{"compound": "organosilicate glass (SiCOH) with 25% of its bridges as Si-CH2-Si (Si32C16O48H32 model)", "system": "reaction Si-C + H2S → Si-SH + H-C of one molecule with one Si-C bond, at one 1.87 Å bond picked for a low transition state, with the attacked Si bonded to 2 O and 2 C, and the leaving C to 2 H and 2 Si at angles of 109°, 110° and 111° to the bond, with the molecule beside it, before it reacts", "method": "r2SCAN+rVV10", "remark": "the glass is a bond-switching model", "distance of the departing carbon atom from the attacked silicon atom [Å]": 1.87, "distance between the attacked Si and the S of the molecule [Å]": 3.87, "d(S_molecule–H_transferred) [Å]": 1.35, "distance d(C–H) between the leaving and transferred atoms [Å]": 5.28}